First-principles data

- tetragonal CsSnClBr2 (P4/mmm): GGA-PBE bulk modulus B 21 GPa